{"compound": "Zn2SSe", "space_group": "R3m", "system": "at 3 GPa", "method": "Stillinger-Weber (force field)", "ΔH relative to P3m1 [meV/atom]": 4.15}